r²SCAN shifted to the HSE06 gap + spin-orbit coupling run on BiI₂PSr₄ (P2/m, #10) finished: calculated E_onset − Eg = 0.30 eV, direct absorption edge (α = 10 μm⁻¹) = 2.36 eV, α_direct at λ = 589 nm = 6.6 per μm, maximum theoretical PV efficiency for a 0.5-micrometer-thick absorber (direct absorption only) = 26.5 %
r²SCAN run on magnesium carbide MgC₂ (P4₂/mnm, #136) finished: shear modulus = 29.2 GPa, Young's modulus E = 78.4 GPa, Poisson's coefficient ν = 0.34, D_calc = 2.10 g/cm³, bulk modulus = 79.5 GPa, A^U = 5.6 [expt.: density 2.07 g/cm³ (tetragonal)]
r²SCAN+rVV10 run on MoS₂Se₄V₂ (P3m1, #156) finished: average volume per atom = 20.2 Å^3/atom
r²SCAN run on La6Cu8P8O3 (C222) finished: orbital-resolved DOS at EF for La 5d (eV⁻¹ per La atom) = 0.12, orbital-resolved DOS at EF for La 4f (eV⁻¹ per La atom) = 0.041, orbital-resolved DOS at EF for Cu 3d (eV⁻¹ per Cu atom) = 0.066, orbital-resolved DOS at EF for P 3p (eV⁻¹ per P atom) = 0.17, orbital-resolved DOS at EF for O 2p (eV⁻¹ per O atom) = 0.009